## bare Rh(111), surface Rh atom (bonded to 9 Rh, and to 2 C of the adsorbate; 0.2 Å above the adsorbate-free surface's top heavy atom) beside intact adsorbed hexafluoroacetylacetone (enol), coverage 1.01 per nm²
r2SCAN on r2SCAN+rVV10 geometries results
ground-state Bader charge of Rh: 0.06 e
Q<sub>Bader</sub> of Rh (final state, incl. core-hole charge): -0.06 e

## single F adatom on a suspended Sb monolayer with the buckled hexagonal structure
rev-vdW-DF2 results
remark: not checked against measurements
binding energy of the free neutral atom to the sheet (positive if bound): 3.44 eV

## H-saturated Si(100)-(2×1) dimer surface, one H per dimer atom, reaction Si-H* + MoO2Cl2 → Si-MoO2Cl* + HCl (ligand exchange on a hydrogen-ended surface), 1.18 nm² simulation cell
rev-vdW-DF2//r2SCAN+rVV10 results
remark: not checked against measurements
E<sub>a</sub> from the adsorbed state: 1.26 eV
apparent activation energy (TS relative to the separated reactants): 0.88 eV
reverse reaction barrier relative to the adsorbed product state: 0.44 eV
ΔE‡_overall, largest rise from any state to a subsequent one, desorption step included: 1.26 eV

## pair of neutral He and Sc atoms in vacuum, lowest electronic state found, relative to the separated-atom limit
scalar-relativistic r2SCAN results
remark: not checked against measurements
pair interaction energy at an interatomic distance of 2 Å: 0.499 eV
pair interaction energy at an interatomic distance of 2.2 Å: 0.361 eV
pair interaction energy at an interatomic distance of 2.4 Å: 0.272 eV
pair interaction energy at an interatomic distance of 2.6 Å: 0.205 eV
pair interaction energy at an interatomic distance of 2.8 Å: 0.151 eV
pair interaction energy at an interatomic distance of 3 Å: 0.109 eV